At the r²SCAN level, tetragonal Al2VNb (I4/mmm) shows a CIELAB lightness L* of 77, a redness (a*) of 3, a color parameter b* of 1 and a chroma in the CIE L*a*b* colour space of 3. According to r²SCAN, tetragonal AgMnLa2N (P4/mmm) has an interband imaginary permittivity ε″ at 0.5 eV of 30, an interband imaginary permittivity ε″ at 0.75 eV of 39, an interband imaginary permittivity ε″ at 1 eV of 30, an interband imaginary permittivity ε″ at 1.25 eV of 16, an interband imaginary permittivity ε″ at 1.5 eV of 13 and an interband imaginary permittivity ε″ at 2 eV of 14. According to r²SCAN, CaLa8Co2 (C2/m) has a PDOS(EF) of calcium 3d orbitals per eV per atom of Ca of 0.50, a PDOS(EF) of lanthanum 5d orbitals per eV per atom of La of 0.86, a PDOS(EF) of lanthanum 4f orbitals per eV per atom of La of 0.085 and a PDOS(EF) of cobalt 3d orbitals per eV per atom of Co of 0.44. At the r2SCAN+rVV10 level, KNbPSe5 (C2/m) shows a mh* (∥ b) of 4.8 mₑ, an effective mass of holes at 11° to the a-axis of 5.3 mₑ and a valence-band hole effective mass at an angle of 11° to the reciprocal axis c* of 10 mₑ. According to r²SCAN, hexagonal NiTi3Hf3Sb2 (P-62m) has a ħω_p of 1.98 eV, a square root of the mean-square Fermi velocity of 2.55 ×10⁵ m/s, a ρλ of 34.7 ×10⁻¹⁶ Ω m², a plasma frequency along the direction where it is lowest of 0.73 eV, a ħω_p (max) of 3.28 eV and a ρλ product along the best axis of 13.3 ×10⁻¹⁶ Ω m². At the r2SCAN+rVV10 level, triclinic Rh2BaF12 (P-1) shows a ΔEf of -2.17 eV/atom. According to r²SCAN, orthorhombic ReErB4 (Pbam) has a real part of the dielectric constant at a wavelength of 633 nm of 7.8 and an imaginary part of the relative permittivity at 633 nm of 16. At the r2SCAN+rVV10 level, tetragonal RuCs2Cl5F (I4mm) shows a calculated direct band gap of 0.60 eV. At the r²SCAN level, rhombohedral Pt8MgY3 (R3m) shows an Y 4d PDOS per atom integrated over occupied states of 2.1, an EF-referenced center of mass of the occupied Y 4d partial DOS of -3.15 eV, a Pt 5d PDOS per atom integrated over occupied states of 9.0 and an EF-referenced center of mass of the occupied Pt 5d partial DOS of -3.60 eV. At the r²SCAN level, monoclinic Ti2Fe4BaO11 (C2/c) shows a molecular-field ordering temperature of 727 K, a Curie-Weiss temperature θCW of -807 K and a magnon bandwidth of 91 meV. According to r2SCAN+rVV10, triclinic HgMgCs2I6 (P1) has a hull distance of 30 meV atom⁻¹, a cohesive energy of the solid of 2.46 eV/atom, a crystallographic density Dx of 4.53 g/cm3 and a heat of formation with spin-orbit effects included of -1.168 eV/atom. According to r²SCAN, orthorhombic Al3CuV12 (Pmmm) has a V/N of 13.6 Å³/atom.